Calculated properties

Compound, Space group, Case, Method, Remark, Result
trigonal PtAu2(0001) surface, P-3m1, slab: large, r²SCAN, -, meta-GGA (r2SCAN) adsorption energy for *H 0.10 eV; DFT-r2SCAN OOH adsorption energy 4.58 eV; difference in adsorption energy (H minus OOH) at the r2SCAN level -4.48 eV
orthorhombic Ca3Pd4Pb13(001) surface, Pmma, -, r²SCAN, -, meta-GGA (r2SCAN) adsorption energy for *H 0.62 eV; DFT-r2SCAN CO adsorption energy -0.03 eV; difference in adsorption energy (H minus CO) at the r2SCAN level 0.66 eV
triclinic NaY11Zr3TcO24, P1, -, r²SCAN, -, volume per atom 14.6 Å3/atom
rhombohedral TlGa3(BO3)4, R32, -, r2SCAN+rVV10, -, volume per atom 9.5 Å3/atom
triclinic Sr3Y68U2Mo11O144, P-1, -, r²SCAN, -, E_form -3.54 eV atom⁻¹
tetragonal Rb2InGaTe4, I-42m, -, r2SCAN+rVV10, -, net spin moment 0.00 Bohr magnetons per atom
Ti7C6Te, P63/mmc, -, GGA-PBEsol, -, G 147 GPa; Young modulus 360 GPa
tetragonal SrFeO4 (strontium ferrate(VI)), I4_1/amd, -, HSE, -, computed smallest direct gap 3.32 eV; density ρ 3.73 g/cm³; decomposition energy (negative if stable) 248 meV atom⁻¹
TiMn2Co4Sb3, I-4m2, -, r²SCAN, -, volume per atom 15.3 Å3/atom
rhombohedral NiGaGe, R-3m, -, GGA-PBEsol, -, E_form -0.32 eV atom⁻¹
η-carbide W6Fe6C(110) surface, -, -, r²SCAN, -, E_surf 3.20 J m-2
CsNaF2, Pnma, -, r2SCAN+rVV10, -, E_form -2.91 eV atom⁻¹
AcNbO4, P21/c, -, HSE, -, computed electronic band gap 5.73 eV
rhombohedral RbSc7Ta2B16O2, R-3m, -, r2SCAN+rVV10, -, volume per atom 10.3 Å3/atom
Ca2Bi10O17, P1, -, r2SCAN+rVV10, -, E_form -1.59 eV atom⁻¹
monoclinic NiAu30ZnTl16As4P28(001) surface, Pm, -, r²SCAN, -, meta-GGA (r2SCAN) adsorption energy for *H -0.17 eV; DFT-r2SCAN CO adsorption energy -1.45 eV; difference in adsorption energy (H minus CO) at the r2SCAN level 1.29 eV
hexagonal CuV3N2, P-6m2, -, r²SCAN, -, bulk modulus B_0 198 GPa
orthorhombic Co3SiN4, Pmn2_1, -, r²SCAN, -, bulk modulus B_0 179 GPa
rhombohedral Sc2C (discandium carbide), R-3m, -, r2SCAN+D4, the magnetic order is undecided, net spin moment 0.05 Bohr magnetons per atom
Zr6VBr11, P-1, (110) surface, r2SCAN+rVV10, -, E_surf 0.19 J m-2
RbNaCaLu4O8, P21/m, -, HSE, -, computed electronic band gap 5.38 eV
orthorhombic NiIrWO6, Cmm2, -, r²SCAN, -, net spin moment 0.00 Bohr magnetons per atom
monoclinic La3RhC4, C2/m, -, r2SCAN+rVV10, -, density ρ 6.69 g/cm³; decomposition energy (negative if stable) 22 meV atom⁻¹; cohesive energy per atom 6.59 eV atom⁻¹; density of states at the Fermi level 0.22 per eV per atom
orthorhombic TiCoNi13Zn8GaAl6, Amm2, -, r²SCAN, the magnetic order is undecided, net spin moment 0.07 Bohr magnetons per atom
orthorhombic Hf2Sn3O10, Cmmm, -, HSE, -, volume per atom 12.3 Å3/atom
tetragonal SrPdF4, I4/mcm, -, r²SCAN, -, volume per atom 15.1 Å3/atom
CoIrAl2, Fm-3m, -, r²SCAN, -, spin polarization of the current (negative for minority spin) 0.00 %; minimum plasma frequency over all directions 4.42 eV; largest principal value of the plasma frequency tensor 4.42 eV; ρλ 17.2 10⁻¹⁶ Ω m²; resistivity–mean free path product along the most favorable axis 17.2 10⁻¹⁶ Ω m²; resistivity–mean free path product along the least favorable axis 17.2 10⁻¹⁶ Ω m²
rhombohedral LiCa3CuO6, R-3c, -, HSE, -, computed smallest direct gap 1.72 eV
trigonal Ta15CuC8, P3m1, spin polarisation off, r²SCAN, -, density ρ 14.54 g/cm³; cohesive energy per atom 8.23 eV atom⁻¹; density of states at the Fermi level 0.235 per eV per atom
tetragonal Cu4SiP11(001) surface, P-4, -, r²SCAN, -, E_surf 0.78 J m-2
orthorhombic Zn5O4F2, Pnnm, -, r²SCAN, -, computed smallest direct gap 1.55 eV
rhombohedral ScNb2Tc2, R-3m, -, r²SCAN, -, density ρ 8.46 g/cm³; decomposition energy (negative if stable) 55 meV atom⁻¹; cohesive energy per atom 6.16 eV atom⁻¹; density of states at the Fermi level 0.51 per eV per atom